Q: What does PET-MAD-S 1.6+D3(BJ) (machine-learned potential) give for trigonal Cd₅MgS₃Se₃ [P3m1, no. 156] (remark: without LO-TO splitting)?
A: The highest Γ-point phonon frequency is 332 cm^-1.